monoclinic (P21/c) ZrO2 with Lu on 6.25% of the cation sites and compensating vacancies on 1.56% of the O sites, clamped to the polar phase's (001) plane at 0% biaxial strain, in its own lowest orientation, one quasi-random Zr30Lu2O63 cell by PBEsol (remark: not checked against measurements) -> one third of the trace of the static dielectric tensor at fixed strain 20.2, static κ normal to the film at fixed strain, long axis out-of-plane, 2-fold axis in-plane 16.9, tr(ε∞)/3 5.24, smallest principal static relative permittivity, strain-clamped 16.7, middle eigenvalue of the static dielectric tensor at fixed strain 21.6, ε_max^S (static, largest principal value) 22.3
wurtzite-type Al0.67Sc0.33N doped with silicon on 8.33% of the cation sites and carbon on 8.33% of the anion sites, stress-free, Al28Sc16Si4C4N44 SQS supercell, one configuration, monodomain by r2SCAN+rVV10 (remark: not checked against measurements) -> C11 316 GPa, C12 157 GPa, C13 132 GPa, C33 212 GPa, C44 108 GPa
the aqueous reaction CH3COOH + Ti(OH)3(NHTi(OH)3) → Ti(OH)3(OC(O)(CH3)) + Ti(OH)3(NH2), undissociated molecules at 1 mol/L in pure water, no explicit solvent by ωB97M-V/C-PCM//B3LYP-D4 (remark: checked against only a few measurements) -> ΔrG(25 °C) -71.0 kJ/mol
hydroxylated α-Al2O3(0001), with 15.3 bridging OH per nm², surface O atom (bonded to H and 2 Al, and to Al of the adsorbate; donating 2 H bonds to O; level with the adsorbate-free surface's top heavy atom; one of 3 alike) beside intact adsorbed AlBr3, coverage 0.73 per nm² by PBEsol ΔSCF on r2SCAN+rVV10 geometries (remark: its lab check passed, but had no case like this) -> EB(O 1s) (adsorbate-free surface E_vac = 0, calibrated to one experimental line) 536.18 eV, O 1s relative binding energy (substrate line set to zero) 1.84 eV
glassy SiO2, one H2 molecule by r2SCAN on r2SCAN+rVV10 geometries (remark: not checked against measurements; a learned potential made the glass; in some cells one of the path's saddles is unconfirmed, so the barrier may be too low) -> median permeation barrier over 5 cells (highest point on the lowest-barrier path through the glass, relative to the free gas) 0.37 eV, migration barrier from the lowest-energy site to the highest saddle point on the most favorable path through the glass, median across 5 simulation cells 0.41 eV
aqueous-phase deprotonation [In(NH2OH)(H2O)5]³⁺ → [In(NH2OH)(OH)(H2O)4]²⁺ + H⁺, ligand, in any protonation state: hydroxylamine by r2SCAN-D4/SMD//B3LYP-D4 with 12 explicit outer waters (remark: the same calculation in ωB97M-V/SMD missed its lab check; the method's mean absolute error on like measurements is 2.6 log units) -> acidity constant pK_a at 25 °C 1.0
amorphous In-Ga-Zn oxide (In:Ga:Zn = 3:1:2), O atom (bonded to 4 In; 3.05 Å from the defect) at interstitial H (charge -1; as a hydroxyl; nearest metals In at 2.3 Å, In at 2.4 Å, In at 2.4 Å, In at 2.8 Å and In at 2.9 Å) by r²SCAN (remark: not checked against measurements; a learned potential made the glass; it may ionize in a larger cell; metals trap two of the electrons, and in HSE06 such forms are almost never as stable as charge +1; without the cell's charged background, about 0.2 eV higher per unit of positive charge; with the core hole its sign may differ) -> O 1s binding energy shift without final-state effects, relative to the O average in the defect-free film 0.44 eV, initial-state chemical shift of the O 1s XPS binding energy from the same atom's defect-free value 0.08 eV
atomic Cl adsorbed on Si/Ti-terminated C54-TiSi2(131) (axes a < b < c) by RPBE//rev-vdW-DF2 (remark: the same calculation in rev-vdW-DF2 missed its lab check) -> adsorbate binding energy (negative = attractive) -3.87 eV, formation energy (reference species: HCl(g), H2(g)) -1.67 eV
germanium (#227), substitutional Pb solute on the Ge site at a coherent (111) twin boundary, defect charge 0, its bulk site taken as zero by PBEsol on rescaled r2SCAN geometries (VASP) (remark: not checked against measurements) -> segregation energy in a hexagonally stacked layer 1.2 Å from the fault centre -0.042 eV, site energy ΔE in a cubic (ABC) stacking environment, 2.1 Å from the central plane of the planar defect -0.006 eV
W(110) (clean surface), tetrakis(dimethylamido)hafnium adsorbed on a full inhibitor layer of (dimethylamino)trimethylsilane (bound by SiMe3(NMe2) → SiC5H14N* + ½ H2; 2.0 per nm²), less one molecule per cell,, slab cell with a surface area of 1.48 nm² by r2SCAN+rVV10 -> shortest distance from the molecule's Hf to the surface's W 2.97 Å, Hf height of the precursor above the pristine layer's top heavy atom -2.2 Å, Bader net charge of the adsorbate -0.47 e
Ru substituting for Mo in free-standing monolayer 2H-MoTe2 by HSE06 (remark: such values missed their lab check) -> E(0/-1) - E_VBM 1.16 eV, E_CBM - E(0/-1) 0.41 eV, vacuum-referenced (0/-1) charge transition level -4.06 eV
reaction Mo(CH3NCH2)(N(CH3)2)3* → Mo(N(CH3)2)3* + CH3NCH2* on Si-terminated tetragonal MoSi2(112) by harmonic transition-state theory on rev-vdW-DF2 (remark: this method missed its lab check on barriers; the saddle has no imaginary mode on a rigid slab; the surface itself rearranges) -> log10 kf(200 °C) in s⁻¹ 5.3, log10 kf(300 °C) in s⁻¹ 6.4, log10 kf(400 °C) in s⁻¹ 7.3, base-10 logarithm of the per-site reverse rate constant in s⁻¹ at 300 °C and unit coverages -9.3